DFT results

According to r2SCAN+rVV10, polar orthorhombic HfO₂ with both Sn substitution (6.25% of cation sites) and uncompensated O-site vacancies (3.12% of O sites) (0 GPa, Hf₃₀Sn₂O₆₂ quasirandom supercell, single configuration, single domain, 1-axis on the long axis, 3-axis on the polarization vector as defined from cubic fluorite) has a frozen-ion piezoelectric stress coefficient e33 of 0.65 C/m², an e33, ionic part of -1.93 C/m² and a clamped-ion C33 of 431 GPa.
At the PBE0-D3(BJ) level, the gas-phase reaction Si(OMe)3(Me-amd) → Si(OMe)3 + Me-amd (Me-amd: N,N'-dimethylacetamidinato) (remark: not checked against measurements) shows a bond dissociation enthalpy, ΔH_298 of 408.6 kJ mol⁻¹ and a ΔS_rxn at 298 K and 1 bar of 209 J/(mol K).
According to r2SCAN+rVV10, the reaction Si-C + HBr → Si-Br + H-C of one molecule with one Si-C bond in amorphous Si₂₈B₂₄N₅₄C₈H₁₀ cell representing SiBCN with 8 at.% H (molecule-free starting structure, one bond selected as typical: 1.96 Å long, 3 N and 1 C on the Si to be attacked, 1 B and 3 Si on the outgoing C, whose other bonds lie at 80°, 108° and 134° to it) (remark: the glass is a bond-switching model) has a Bader charge on Si at the site of attack of 2.97 e and a QTAIM charge of the leaving C atom of -2.66 e.
According to DFT (r2SCAN), tetragonal Hf₀.₅Zr₀.₅O₂ in P42/nmc with Ga at 3.12% and Sc at 3.12% of the cation sites and O vacancies at 1.56% of the O sites for charge neutrality (relaxed lattice parameters and positions (zero stress), one Hf₁₅Zr₁₅GaScO₆₃ SQS, no configurational averaging) (remark: not checked against measurements) has a pseudocubic short-axis length of 5.073 Å, a second-longest pseudocubic lattice parameter of 5.084 Å and a pseudocubic long-axis length of 5.196 Å.
At the transition-state theory on optB88-vdW//r2SCAN+rVV10 (no better than guessing on published processes) level, the initial uptake of MoOCl4 after the inhibitor ethanol (100 Pa; a full layer wherever it stays) on clean Mo(110) compared with amorphous SiO₂ with an OH density of 4.1 nm⁻² (p_precursor = 10 Pa) (remark: r2SCAN+rVV10 missed its lab check on sticking probabilities; first steps on ideal surfaces, not a film's selectivity; one patch of a glass that a learned potential made; the slab has a lower form; this approach missed its lab check on selectivity; uptake on Mo(110) is rough) shows a log10[uptake rate on Mo(110) / uptake rate on SiO₂] at 250 °C of 1.1.
According to DFT (r2SCAN), an In atom (bonded to 5 O; 3.82 Å from the defect) at an O vacancy (charge +2; the missing O was bonded to 2 In and 2 Ga; nearest metals In at 2.3 Å, Ga at 2.5 Å, In at 2.6 Å, Ga at 3.0 Å and Ga at 3.3 Å) in amorphous InGaZnO₄ with a low mass density of 5.53 g cm⁻³ (remark: such values missed their lab check, which had only other elements; a learned potential made the glass) has a quadrupole coupling constant C_Q of ¹¹⁵In of -245 MHz and an asymmetry parameter η of the electric field gradient tensor of 0.49.
At the ωB97M-V//r2SCAN+rVV10 level, the reaction O-[C4H12NSi]* + HfCp(NMe2)3 → O-Hf(C5H5)(NMe2)2* + [C4H12NSi]NMe2 (HfCp(NMe2)3 = (cyclopentadienyl)tris(dimethylamido)hafnium) at a full inhibitor layer of bis(dimethylamino)dimethylsilane (bound by SiMe2(NMe2)2 + H* → SiC4H12N* + C2H7N; 2.1 per nm²) on a-SiO₂ slab with 4.1 surface OH per nm² (simulation cell cross-section 1.45 nm²) (remark: not checked against measurements; one patch of a glass that a learned potential made; the slab has a lower form) shows an adsorbed-product state energy with respect to the isolated reactants of 0.14 eV and an overall reaction energy, separated reactants to separated products of -0.53 eV.
At the RPBE at r2SCAN's lattice level, the Hᵢ–Nᵢ pair in m-HfO₂ (charge +2, C1 symmetry, local vibrational mode: the highest of 4, mainly a stretch of N-H) (remark: the structure may be metastable in r2SCAN) shows a mode frequency (harmonic) of 3165 cm⁻¹.
According to B3LYP-D4/C-PCM, the second intermediate in the aqueous cleavage of the Si-Si bond of Si(OH)3-SiH3 (a cluster model of silicon) by OH⁻ (3 further explicit waters, etchant at 1 mol/L, associative path; at this point: with the bond broken and a new group on the center) has a length of the Si–Si bond to the leaving group of 4.316 Å.
At the r2SCAN-D4//ωB97X-D3(BJ) level, the BCl(NSi₂H₆) + Cl channel of gas-phase BCl₂(NSi₂H₆) dissociation (remark: not checked against measurements) shows a bond cleavage energy at 0 K of 4.97 eV.
At the harmonic transition-state theory on r2SCAN+rVV10//rev-vdW-DF2 level, the reaction Mo((CH3)3CN)2(N(CH3)2)2* → Mo((CH3)3CN)2(N(CH3)2)* + N(CH3)2* on Mo(110) precovered with 9.1 O per nm² (cell cross-section 1.75 nm^2) (remark: the same calculation in rev-vdW-DF2 missed its lab check on clean surfaces' barriers; the saddle has no imaginary mode on a rigid slab; may be too fast, as any rise to the separated fragments isn't counted) shows a log10 of the reactive sticking coefficient at 300 °C, neglecting site blocking by the layer of 0.0.
According to DFT (PBEsol), Pd_5 cluster supported on a WSe₂ monolayer (no reaction with the surface) (remark: the same calculation in r2SCAN+rVV10 missed its lab check) has an energy of the heaped or upright form less the flat-lying form of -0.07 eV.
According to rev-vdW-DF2, atomic Al adsorbed on Al/Ni-terminated NiAl(110) has a Bader charge on the adsorbate (net) of 0.68 e, an adsorbate-induced work function change, one adsorbate per 0.94 nm² of -0.26 eV and a maximum harmonic vibrational wavenumber of the adsorbate of 230 cm⁻¹.
At the HISS level, substitutional N on the O site in amorphous In-Ga-O (In:Ga = 1:1) (remark: a learned potential made the glass; not checked against measurements, and a related check on crystals missed; a single hole may be bound too weakly) shows a standard deviation over sites of the effective correlation energy U of 0.70 eV.
According to DFT (r2SCAN), the point defect B(Si) in diamond cubic Si (charge -1, Td symmetry, local vibrational mode: the only one, 3-fold degenerate) has a fraction of the mode's kinetic energy localized on the defect's B atom of 0.79, a fraction of the mode's kinetic energy on a Si atom 2.08 Å from the defect's B atom (largest fraction among 3 such atoms) of 0.05, a fraction of the mode's kinetic energy on a Si atom 2.08 Å from the defect's B atom (2nd largest fraction among 3 such atoms) of 0.05, a fraction of the mode's kinetic energy on a Si atom 2.09 Å from the defect's B atom of 0.05 and a fraction of the mode's kinetic energy on a Si atom 2.08 Å from the defect's B atom (3rd largest fraction among 3 such atoms) of 0.05.
According to DFT (PBEsol), polar orthorhombic (Pca21) Hf0.5Zr0.5O2 with Ca on 9.38% of the cation sites and compensating vacancies on 4.69% of the O sites (stress-free, one quasi-random Zr15Hf14Ca3O61 cell, single domain, axis 1 the long one and 3 along the polarization as counted from fluorite) (remark: not checked against measurements; a more distorted form of the stress-free polar phase is lower) has a second-order elastic constant C44 of 64 GPa, a second-order elastic constant C55 of 54 GPa and a second-order elastic constant C66 of 78 GPa.
At the optB88-vdW//rev-vdW-DF2 level, NH₃* on O-precovered Ir(111), 7.8 O nm⁻² (cell cross-section 1.03 nm^2) (remark: the same calculation in rev-vdW-DF2 missed its lab check on clean surfaces) shows an adsorbate binding energy (negative = attractive) of -1.19 eV and an adsorption energy relative to that on the clean surface (positive = destabilized) of 0.08 eV.
According to transition-state theory with Eckart tunneling on r2SCAN-D4//ωB97X-D3(BJ), the gas-phase silylation NiCp2 + SiH4 → Ni(SiH3)Cp + CpH (remark: not checked against measurements) has a log₁₀ of the second-order rate constant (cm³ molecule⁻¹ s⁻¹) in the infinite-pressure limit at 100 °C of -32.0, a log₁₀ of the second-order rate constant (cm³ molecule⁻¹ s⁻¹) in the infinite-pressure limit at 200 °C of -27.8, a log₁₀ of the second-order rate constant (cm³ molecule⁻¹ s⁻¹) in the infinite-pressure limit at 300 °C of -25.0 and a log₁₀ of the second-order rate constant (cm³ molecule⁻¹ s⁻¹) in the infinite-pressure limit at 400 °C of -23.0.
At the r2SCAN+rVV10//rev-vdW-DF2 level, CO₂_ads on ruthenium (101̄5) (remark: the same calculation in rev-vdW-DF2 missed its lab check on binding energies) shows a harmonic Gibbs free energy of adsorption at 10 Pa and 200 °C of -0.32 eV, a harmonic Gibbs free energy of adsorption at 10 Pa and 300 °C of -0.07 eV and a harmonic Gibbs free energy of adsorption at 10 Pa and 400 °C of 0.17 eV.
At the ωB97M-V//ωB97X-D3(BJ) level, the gas-phase abstraction ZnCl2 + SiH3 → ZnCl + SiH3Cl shows an Eckart tunneling coefficient of the highest-lying transition state at 100 °C of 1, an Eckart tunneling coefficient of the highest-lying transition state at 200 °C of 1, an Eckart tunneling coefficient of the highest-lying transition state at 300 °C of 1 and an Eckart tunneling coefficient of the highest-lying transition state at 400 °C of 1.
At the rev-vdW-DF2//r2SCAN+rVV10 level, the reaction I(g) → I(surface) on I-adsorbed Pt(111) (θ = 3.7 I/nm², initially adsorbate-free surface) (0.80 nm^2 surface supercell) (remark: r2SCAN+rVV10 missed its lab check; r2SCAN+rVV10's magnetism here may be an artefact) shows a mean reaction energy between zero coverage and this coverage of -2.82 eV.
At the r2SCAN+rVV10//rev-vdW-DF2 level, SiH₃Cl(ads) → SiH₃(ads) + Cl(ads) on Si-terminated tetragonal MoSi₂(112) (remark: not checked against measurements) shows a ΔE of reaction with adsorbates at infinite separation of -1.32 eV.
According to HSE06 on r2SCAN geometries, an O atom (bonded to 5 In; to 4 In without the defect; 2.51 Å from the defect) at an O vacancy holding one H (charge +1; as H on metal; the missing O was bonded to 4 In; nearest metals In at 1.8 Å, In at 2.6 Å, In at 2.6 Å, In at 3.6 Å and In at 3.6 Å) in amorphous In₂O₃ (remark: such values missed their lab check; a learned potential made the glass; includes a lasting rearrangement of the glass) has a C_Q(¹⁷O) of 2.98 MHz.
At the DFT (r2SCAN) level, a Ga atom (bonded to 4 O; 2.64 Å from the defect) at interstitial H (charge -1; as H on metal; nearest metals In at 1.8 Å, Ga at 2.0 Å, Ga at 2.6 Å, Zn at 2.8 Å and In at 3.4 Å) in amorphous In-Ga-Zn oxide (In:Ga:Zn = 5:1:3) (remark: such values missed their lab check; a learned potential made the glass; usually not the lowest form at this charge) shows a C_Q(⁷¹Ga) of -11.1 MHz and an asymmetry parameter η of the electric field gradient tensor of 0.21.
At the ωB97M-V//r2SCAN+rVV10 level, the reaction AsH3(g) + CH3* → AsH2* + CH4(g) (exchange with a surface group; the molecule's H atom bonds to the surface group's C atom, and the rest of the molecule stays on the surface) at a surface Ga atom at the trench's edge on otherwise clean GaAs(001) with the β2(2×4) reconstruction (co-adsorbed H on an adjacent As, slab supercell with 2.55 nm² surface area per side) (remark: not checked against measurements) shows a ΔE‡ (from the adsorbed state) of 1.66 eV, a TS energy vs. separated reactants of 0.99 eV and an Eb,rev referenced to the adsorbed products of 1.45 eV.
At the HSE06-D3(BJ)//r2SCAN+rVV10 level, the reaction RuCpEt(CO)2 → RuC9H10O2* (in which the surface's Si-N bond parts; RuCpEt(CO)2 = dicarbonyl(cyclopentadienyl)(ethyl)ruthenium) at a full inhibitor layer of acetic acid (bound by AcOH + NH2* → C2H3O2* + NH3; 4.3 per nm²), less one molecule per cell, on amorphous Si3N4 with 4.3 NH2 and 4.3 NH per nm² (1.16 nm² cell) (remark: not checked against measurements; its edge-sharing tetrahedra may be unusually reactive; one patch of a glass that a learned potential made; the slab has a lower form) shows an apparent activation energy relative to the separated reactants of 0.54 eV, a barrier height measured from the adsorbed state of 1.40 eV, a shift of the transition-state energy by the inhibitor, inhibited less uninhibited surface, each at its best site of 0.27 eV and an adsorbed-product state energy with respect to the isolated reactants of -0.85 eV.
At the r2SCAN+rVV10 level, bis(ethylcyclopentadienyl)ruthenium adsorbed on a full inhibitor layer of trimethoxy(phenyl)silane (bound by SiPh(OMe)3 → SiC8H11O2* + CH3O*; 1.1 per nm²) on bare TiN(100) (1.78 nm² cell) shows a closest H···Ti contact, H of the molecule to Ti of the surface of 2.82 Å, a height of the precursor Ru atom above the topmost heavy atom of the undisturbed layer of 0.5 Å and a net Bader charge on the adsorbed molecule of -0.02 e.
At the RPBE on rescaled r2SCAN geometries level, a free-standing wire, 0.8 nm across and running along [110], of tetragonal NbAs in I4₁md (14 atoms/cell, cell formula Nb₇As₇, 300 K, I ∥ wire axis) (remark: not checked against measurements; partly reconstructed from the ideal cut) shows a G_ball (ΔEF = -0.2 eV) of 2.84 G₀, a G_ball (ΔEF = -0.1 eV) of 2.80 G₀, a G_ball (ΔEF = +0.1 eV) of 2.96 G₀ and a G_ball (ΔEF = +0.2 eV) of 3.26 G₀.
At the r2SCAN+rVV10 level, Ca-Ge co-doped wurtzite AlN with 4.17% Ca and 4.17% Ge on the cation sites (fully relaxed, single Al₄₄Ca₂Ge₂N₄₈ SQS, single domain) (remark: not checked against measurements) shows a second-order elastic constant C11 of 379 GPa, a second-order elastic constant C12 of 137 GPa, a second-order elastic constant C13 of 109 GPa, a second-order elastic constant C33 of 359 GPa and a second-order elastic constant C44 of 113 GPa.
At the transition-state theory with Eckart tunneling on r2SCAN-D4//ωB97X-D3(BJ) level, the homogeneous gas-phase protolytic reaction between SiCl₄ and CH₃OH producing SiCl₃OCH₃ and HCl (remark: the same calculation in ωB97M-V missed its lab check on rates) shows a log₁₀ of the second-order rate constant (cm³ molecule⁻¹ s⁻¹) in the infinite-pressure limit at 100 °C of -22.5, a log₁₀ of the second-order rate constant (cm³ molecule⁻¹ s⁻¹) in the infinite-pressure limit at 200 °C of -20.7, a log₁₀ of the second-order rate constant (cm³ molecule⁻¹ s⁻¹) in the infinite-pressure limit at 300 °C of -19.5 and a log₁₀ of the second-order rate constant (cm³ molecule⁻¹ s⁻¹) in the infinite-pressure limit at 400 °C of -18.6.
According to PBE0-D3(BJ)/SMD//B3LYP-D4, Ga–P bond cleavage in Ga(OH)₂(H₂O)-PH₂ (a cluster model of GaP) by OH⁻ in aqueous solution (no further explicit waters, etchant at 1 mol/L, hydrolysis) (remark: this method missed its lab check; the change with temperature is unreliable; the metal has fewer neighbors than in many solids, so may react far more easily than its film; the metal may hold too few waters; with so few waters the separated reactants lie too high, so the etchant seems too reactive; ωB97M-V's barriers on metals are below measured ones) has a log10 k (Eyring, per bond, k in s⁻¹, 80 °C, 1 M etchant) of -1.4.
At the transition-state theory on HSE06-D3(BJ)//r2SCAN+rVV10 level, the reaction [C5H7O2]* + MoCl5 → Cl* + [C5H7O2]MoCl4* at a full inhibitor layer of acetylacetone (enol) (bound by Hacac + OH* → C5H7O2* + H2O; 2.8 per nm²), less one molecule per cell, on Cu₂O(100) with 5.6 bridging OH per 100 Å² (model for the native oxide on copper) (in-plane cell area 1.43 nm², pressure of the gas 10 Pa) (remark: not checked against measurements; its electronic state is in doubt; other bonds change too; the product can fall back, so it assumes a further step that takes 1 s; with estimated vibrations) shows a log₁₀ of the net reaction rate per surface site (s⁻¹) at 250 °C, side reactions ignored of -16.4, a log₁₀ of the net reaction rate per surface site (s⁻¹) at 400 °C, side reactions ignored of -12.8 and a log₁₀ of the net reaction rate per surface site (s⁻¹) at 550 °C, side reactions ignored of -10.4.